First-principles data

compound & space group & system & theory & result \\
\hline
CdSiO$_3$ & R$\bar{3}$c, rhombohedral & - & PBEsol & shear modulus (Hill average) 123.0 GPa; Young's modulus (Hill average) 315.7 GPa; Poisson's ratio (Hill average) 0.284; longitudinal speed of sound in a polycrystal 7.755 km/s; transverse speed of sound in a polycrystal 4.262 km/s; elastic Debye temperature 673.9 K \\
AgBaTeF & P4/nmm, tetragonal & at the lattice parameters of EuAgTeF & SevenNet-l3i5 (machine-learned potential) & shear modulus (Hill average) 21.08 GPa; Young's modulus (Hill average) 57.34 GPa; elastic constant C11 106.4 GPa; elastic constant C12 57.24 GPa; elastic constant C13 59.98 GPa; elastic constant C33 68.65 GPa \\
PdFeS$_2$ & P$\bar{6}$m2, hexagonal & - & MACE-MPA-0 (machine-learned potential) & shear modulus (Hill average) 21.07 GPa; Young's modulus (Hill average) 58.46 GPa; elastic constant C11 85.76 GPa; elastic constant C12 65.04 GPa; elastic constant C13 65.44 GPa; elastic constant C33 315.8 GPa \\
Cr$_2$CaSrO$_8$ & I$\bar{4}$m2, tetragonal & - & r²SCAN & shear modulus (Hill average) 24.95 GPa; Young's modulus (Hill average) 67.11 GPa; elastic constant C11 135.5 GPa; elastic constant C12 18.92 GPa; elastic constant C13 42.49 GPa \\
MoNbSi$_2$C$_4$ & P3m1, trigonal & P3m1 ordering, 30% unlike pairs & PET-OMat-S (machine-learned potential) & shear modulus (Hill average) 66.72 GPa; Young's modulus (Hill average) 179.5 GPa; elastic constant C11 310.2 GPa; elastic constant C12 117.4 GPa; elastic constant C13 126.5 GPa; elastic constant C33 389.5 GPa \\
Sc2Ni9Ga & P4/mmm & - & MACE-MPA-0 (machine-learned potential) & shear modulus (Hill average) 71.61 GPa; Young's modulus (Hill average) 186.4 GPa; elastic constant C11 225.4 GPa; elastic constant C12 113.9 GPa; elastic constant C13 128.4 GPa; elastic constant C33 217.5 GPa \\
VMnLi$_4$As$_3$O$_{12}$ & P1, triclinic & - & PBEsol & shear modulus (Hill average) 32.76 GPa; Young's modulus (Hill average) 85.79 GPa; largest spin moment on one atom 4.154 μB; Poisson's ratio (Hill average) 0.309; longitudinal speed of sound in a polycrystal 5.738 km/s; transverse speed of sound in a polycrystal 3.014 km/s \\
RbLiGeF6 & P312 & - & PBEsol & shear modulus (Hill average) 14.08 GPa; Young's modulus (Hill average) 36.49 GPa; elastic constant C11 51.40 GPa; elastic constant C12 21.44 GPa; elastic constant C13 18.72 GPa \\